DFT results

With r²SCAN, we obtain for HfTiP [P-62m] a ρ(300 K) of 105 micro-ohm cm.
Calculations on Al2TeSe4 [I4/m] with PET-OMAD-S (machine-learned potential) yield a cell volume per atom of 25 A^3/atom.